monoclinic HfO$_2$, C substitutional on O (CO), on O bonded to 3 Hf at 2.08 Å on average, magnetization 1 μB per cell at charge +1 and 0 μB per cell at charge 0, not the lowest-energy form at charge 0 | HISS (remark: it has rearranged away from the named sites; one charge is never the lowest (negative U); this method missed its lab check) | (0/+) donor level above the valence band 4.16 eV | (0/+) donor level below the conduction band 2.42 eV